Computed values

compound	system	theory	Ba–O(carboxyl) bond length [Å]	shortest bond length from Ba to the ligand's alcohol OH [Å]	longest bond length from Ba to the ligand's alcohol OH [Å]	shortest Ba–Ow bond distance [Å]	longest Ba–O(H2O) bond [Å]
aqueous [Ba(C4H4O6)(H2O)6]	distorted tricapped trigonal prismatic, singlet, ligand bound by 2 alcohol OH and 1 carboxyl O, protonated at coordinated alcohol O ×2; ligand, in any protonation state: L-tartrate	B3LYP-D4/C-PCM with no outer waters	2.770	2.822	2.940	2.817	2.911